r2SCAN+rVV10 predicts that Ag2SnTe3 [Cc] has an electrons per atom (filled shells, Ag 4d) of 9.9, a band centre from the valence band top (filled shells, Ag 4d) of -4.13 eV, an electrons per atom (filled shells, Sn 5s) of 1.4, a band centre from the valence band top (filled shells, Sn 5s) of -8.33 eV, an electrons per atom (filled shells, Sn 5p) of 2.2 and an electrons per atom (filled shells, Te 5s) of 1.8.

DFT-r2SCAN gives Ba2PdIn4Ga3 [P-4m2] an electrons per atom (filled shells, In 5p) of 2.2, a band centre from the Fermi level (filled shells, In 5p) of -2.99 eV, an electrons per atom (filled shells, Ga 4s) of 1.2, a band centre from the Fermi level (filled shells, Ga 4s) of -6.29 eV, an electrons per atom (filled shells, Ga 4p) of 2.4 and a band centre from the Fermi level (filled shells, Ga 4p) of -2.77 eV.

DFT-r2SCAN gives cubic TaNiPtZn [F-43m, No. 216] an electrons per atom (filled shells, Ta 5d) of 4.2, a band centre from the Fermi level (filled shells, Ta 5d) of -3.43 eV, an electrons per atom (filled shells, Ni 3d) of 8.9, a band centre from the Fermi level (filled shells, Ni 3d) of -1.99 eV, an electrons per atom (filled shells, Pt 5d) of 8.9 and a band centre from the Fermi level (filled shells, Pt 5d) of -4.62 eV.

r2SCAN+rVV10 gives triclinic C8H14N4O6P2 [P-1, No. 2] an electrons per atom (filled shells, C 2p) of 2.9, a band centre from the valence band top (filled shells, C 2p) of -4.44 eV, an electrons per atom (filled shells, H 1s) of 0.6, a band centre from the valence band top (filled shells, H 1s) of -6.04 eV, an electrons per atom (filled shells, P 3p) of 1.3 and a band centre from the valence band top (filled shells, P 3p) of -5.15 eV.

DFT-r2SCAN gives tetragonal ScCr2Pd9 [P4/mmm, No. 123] an electrons per atom (filled shells, Sc 3d) of 1.7, a band centre from the Fermi level (filled shells, Sc 3d) of -2.74 eV, an electrons per atom (filled shells, Cr 3d) of 4.8, a band centre from the Fermi level (filled shells, Cr 3d) of -1.79 eV, an electrons per atom (filled shells, Pd 4d) of 9.3 and a band centre from the Fermi level (filled shells, Pd 4d) of -2.79 eV.

r2SCAN+U+rVV10 gives orthorhombic CsFeCl4 [Pnma, No. 62] an electrons per atom (filled shells, Cs 5p) of 6.0, a band centre from the valence band top (filled shells, Cs 5p) of -5.81 eV, an electrons per atom (filled shells, Fe 3d) of 5.8, a band centre from the valence band top (filled shells, Fe 3d) of -5.09 eV, an electrons per atom (filled shells, Cl 3p) of 5.6 and a band centre from the valence band top (filled shells, Cl 3p) of -1.30 eV.

r2SCAN+rVV10 gives triclinic C16H15NO3S [P-1, No. 2] an electrons per atom (filled shells, C 2p) of 2.8, a band centre from the valence band top (filled shells, C 2p) of -5.00 eV, an electrons per atom (filled shells, H 1s) of 0.7, a band centre from the valence band top (filled shells, H 1s) of -5.83 eV, an electrons per atom (filled shells, O 2p) of 4.8 and a band centre from the valence band top (filled shells, O 2p) of -4.30 eV.

DFT-r2SCAN predicts that cubic ZrOs [Pm-3m, No. 221] has an electrons per atom (filled shells, Zr 4d) of 3.0, a band centre from the Fermi level (filled shells, Zr 4d) of -3.20 eV, an electrons per atom (filled shells, Os 5d) of 7.0 and a band centre from the Fermi level (filled shells, Os 5d) of -2.93 eV.

DFT-r2SCAN predicts that LiAc2PtO6 [P21/c] has an electrons per atom (filled shells, Pt 5d) of 7.3, a band centre from the Fermi level (filled shells, Pt 5d) of -4.55 eV, an electrons per atom (filled shells, Ac 6d) of 1.0, a band centre from the Fermi level (filled shells, Ac 6d) of -3.10 eV, an electrons per atom (filled shells, Ac 5f) of 0.4 and a band centre from the Fermi level (filled shells, Ac 5f) of -2.85 eV.

r2SCAN+rVV10 predicts that triclinic C8H16CuN8Pt [P-1, No. 2] has an electrons per atom (filled shells, N 2p) of 3.8, a band centre from the valence band top (filled shells, N 2p) of -4.90 eV, an electrons per atom (filled shells, H 1s) of 0.6 and a band centre from the valence band top (filled shells, H 1s) of -6.55 eV.

r2SCAN+rVV10 gives K3Ce3GeS8 [R-3m] an electrons per atom (filled shells, K 3p) of 6.0, a band centre from the Fermi level (filled shells, K 3p) of -13.83 eV, an electrons per atom (filled shells, Ce 5d) of 2.0, an electrons per atom (filled shells, Ce 4f) of 1.0, a band centre from the Fermi level (filled shells, Ce 4f) of -1.17 eV and an electrons per atom (filled shells, Ge 4s) of 1.9.

DFT-r2SCAN gives orthorhombic BaCdScF7 [Cmcm, No. 63] an electrons per atom (filled shells, F 2p) of 5.7 and a band centre from the valence band top (filled shells, F 2p) of -1.66 eV.

r2SCAN+rVV10 gives C12H38B4N2O6 [P-1] an electrons per atom (filled shells, O 2p) of 4.4, a band centre from the valence band top (filled shells, O 2p) of -3.31 eV, an electrons per atom (filled shells, N 2p) of 4.2 and a band centre from the valence band top (filled shells, N 2p) of -5.36 eV.

r2SCAN+rVV10 predicts that orthorhombic Rb5TlS4 [Pmmn, No. 59] has an electrons per atom (filled shells, Rb 4p) of 6.0, a band centre from the valence band top (filled shells, Rb 4p) of -10.35 eV, an electrons per atom (filled shells, Tl 6s) of 1.2, a band centre from the valence band top (filled shells, Tl 6s) of -5.44 eV, an electrons per atom (filled shells, Tl 6p) of 1.6 and an electrons per atom (filled shells, S 3p) of 5.1.

DFT-r2SCAN gives orthorhombic MoPt2GeSi2 [Pmc2_1, No. 26] an electrons per atom (filled shells, Ge 4p) of 2.7, a band centre from the Fermi level (filled shells, Ge 4p) of -4.54 eV, an electrons per atom (filled shells, Si 3p) of 2.6 and a band centre from the Fermi level (filled shells, Si 3p) of -4.59 eV.

DFT-r2SCAN gives trigonal Rb3K(SeO3)2 [P-3m1, No. 164] an electrons per atom (filled shells, Rb 4p) of 6.0, a band centre from the valence band top (filled shells, Rb 4p) of -9.27 eV, an electrons per atom (filled shells, K 3p) of 6.0, a band centre from the valence band top (filled shells, K 3p) of -11.60 eV, an electrons per atom (filled shells, Se 4p) of 2.2 and a band centre from the valence band top (filled shells, Se 4p) of -4.39 eV.

r2SCAN+U predicts that CoP2O7 [P21/c] has an electrons per atom (filled shells, Co 3d) of 6.9, a band centre from the valence band top (filled shells, Co 3d) of -3.71 eV, an electrons per atom (filled shells, P 3p) of 1.1, a band centre from the valence band top (filled shells, P 3p) of -5.40 eV, an electrons per atom (filled shells, O 2p) of 4.9 and a band centre from the valence band top (filled shells, O 2p) of -3.08 eV.

r2SCAN+rVV10 gives trigonal AcUZrS6 [P-31c, No. 163] an electrons per atom (filled shells, Zr 4d) of 2.5, an electrons per atom (filled shells, S 3p) of 4.5 and a band centre from the valence band top (filled shells, S 3p) of -2.15 eV.

DFT-r2SCAN gives YRh2GaGe [I4mm] an electrons per atom (filled shells, Y 4d) of 1.9, a band centre from the Fermi level (filled shells, Y 4d) of -2.68 eV, an electrons per atom (filled shells, Rh 4d) of 8.3, a band centre from the Fermi level (filled shells, Rh 4d) of -2.84 eV, an electrons per atom (filled shells, Ga 4s) of 1.1 and a band centre from the Fermi level (filled shells, Ga 4s) of -7.07 eV.

DFT-r2SCAN predicts that rhombohedral MgAu2Zn4 [R-3m, No. 166] has an electrons per atom (filled shells, Au 5d) of 9.8, a band centre from the Fermi level (filled shells, Au 5d) of -5.44 eV, an electrons per atom (filled shells, Zn 3d) of 10 and a band centre from the Fermi level (filled shells, Zn 3d) of -7.72 eV.

DFT-r2SCAN gives Sc4PTe3 [Cmmm] an electrons per atom (filled shells, Sc 3d) of 1.9, a band centre from the Fermi level (filled shells, Sc 3d) of -2.79 eV, an electrons per atom (filled shells, P 3p) of 4.1, a band centre from the Fermi level (filled shells, P 3p) of -3.70 eV, an electrons per atom (filled shells, Te 5s) of 1.7 and a band centre from the Fermi level (filled shells, Te 5s) of -12.49 eV.

DFT-r2SCAN predicts that triclinic ordered AuIn0.5Ga1.5 [P-1, No. 2] has an electrons per atom (filled shells, Au 5d) of 9.5, a band centre from the Fermi level (filled shells, Au 5d) of -5.34 eV, an electrons per atom (filled shells, In 5s) of 1.3, a band centre from the Fermi level (filled shells, In 5s) of -4.89 eV, an electrons per atom (filled shells, In 5p) of 1.8 and a band centre from the Fermi level (filled shells, In 5p) of -4.10 eV.

DFT-r2SCAN gives tetragonal VSi2 [I4/mmm, No. 139] an electrons per atom (filled shells, V 3d) of 4.2, a band centre from the Fermi level (filled shells, V 3d) of -1.66 eV, an electrons per atom (filled shells, Si 3p) of 2.8 and a band centre from the Fermi level (filled shells, Si 3p) of -4.24 eV.

r2SCAN+rVV10 gives orthorhombic GaTa4Te6Se2 [Imm2, No. 44] an electrons per atom (filled shells, Ga 4s) of 1.2, a band centre from the valence band top (filled shells, Ga 4s) of -7.61 eV, an electrons per atom (filled shells, Ga 4p) of 1.9, an electrons per atom (filled shells, Ta 5d) of 4.0, a band centre from the valence band top (filled shells, Ta 5d) of -2.52 eV and an electrons per atom (filled shells, Te 5s) of 1.7.